transition-state theory on optB88-vdW//r2SCAN+rVV10 run on SiOCH model surface of methylated a-SiO₂ (2.8 Si-CH₃/nm², 1.4 OH/nm²), reaction O-H* + Ir(acac)3 → O-Ir(acac)2* + Hacac (Ir(acac)3 = tris(acetylacetonato)iridium) at a full inhibitor layer of (dimethylamino)trimethylsilane (bound by SiMe3(NMe2) + H* → SiC3H9* + C2H7N; 0.7 per nm²), in-plane cell area 1.45 nm², pressure of the gas 10 Pa (remark: not checked against measurements; crowded by its periodic images; one patch of a glass that a learned potential made; the slab may have a lower form; with estimated vibrations) finished: Arrhenius activation energy referenced to the adsorbed state at 250 °C = 2.51 eV, log10 of the forward rate constant from the adsorbed state (s⁻¹) at 250 °C = -13.6, log10 of forward reaction events per site per second at 250 °C, disregarding the reverse reaction = -15.8
transition-state theory on r2SCAN+rVV10 run on amorphous Si₃N₄ with 4.3 NH₂ and 4.3 NH per 100 Å² of surface, reaction N-H* + GeH4 → N-GeH3* + H2, in-plane cell area 1.16 nm², pressure of the gas 10 Pa (remark: this method missed its lab check on sticking probabilities; its edge-sharing tetrahedra may be unusually reactive; one patch of a glass that a learned potential made; the slab has a lower form) finished: Arrhenius activation energy referenced to the adsorbed state at 250 °C = 1.87 eV, log10(A / s⁻¹) for the reaction from the adsorbed state at 250 °C = 11.2, log10 of the forward rate constant from the adsorbed state (s⁻¹) at 250 °C = -6.8, log10 k_r (reverse reaction, k_r in s⁻¹) at 250 °C = -6.4, log10 γ (γ = reaction probability per collision) at 250 °C = -19.2
transition-state theory on optB88-vdW//r2SCAN+rVV10 run on pristine Ru(0001), reaction Ta(NtBu)(NMe2)3 → Ta(NtBu)(NMe2)2* + NMe2* (Ta(NtBu)(NMe2)3 = (tert-butylimido)tris(dimethylamido)tantalum) at a full inhibitor layer of (dimethylamino)trimethylsilane (bound by SiMe3(NMe2) → SiC5H14N* + ½ H2; 1.9 per nm²), less one molecule per cell,, in-plane cell area 1.57 nm², pressure of the gas 10 Pa (remark: not checked against measurements; an unconfirmed saddle; with estimated vibrations) finished: Arrhenius activation energy referenced to the adsorbed state at 250 °C = 0.24 eV, log10 of the forward rate constant from the adsorbed state (s⁻¹) at 250 °C = 10.8, log10 k_r (reverse reaction, k_r in s⁻¹) at 250 °C = 11.8, log10 of forward reaction events per site per second at 250 °C, disregarding the reverse reaction = 4.1